Q: What does r2SCAN meta-GGA give for SrYAl4 (space group F-43m, No. 216) (+1% biaxial strain parallel to (110))?
A: The density ρ is 3.587 g/cc, the avg. NN distance r_NN is 2.997 Å, the shortest center-to-vertex distance in the Al coordination polyhedron is 2.815 Å, the maximum distance from Al to its first-shell neighbors is 2.889 Å and the strain component in the direction normal to (110) is -0.534 %.

Q: What does r2SCAN meta-GGA give for Ca2Rh3 (space group Immm, No. 71)?
A: The density ρ is 6.351 g/cc, the avg. NN distance r_NN is 2.703 Å, the a-axis length is 4.452 Å, the b is 5.090 Å, the c-axis lattice parameter is 8.973 Å and the mean radius of the first coordination shell around the rhodium site is 2.823 Å.

Task: estimate the HSE06 hybrid DFT result for Ba2LuAgO4 (space group P4/mmm, No. 123).
Answer: density ρ 6.584 g/cc, avg. NN distance r_NN 2.263 Å, a-axis length 4.283 Å, c-axis lattice parameter 8.544 Å and mean bond length between the Lu site and its 6 nearest neighbours 2.182 Å

Task: estimate the r2SCAN meta-GGA result for Mg6CdO7 (space group I4/mmm, No. 139).
Answer: density ρ 4.390 g/cc, avg. NN distance r_NN 2.078 Å, a-axis length 3.050 Å, c-axis lattice parameter 30.11 Å and mean bond length between the Cd site and its 6 nearest neighbours 2.231 Å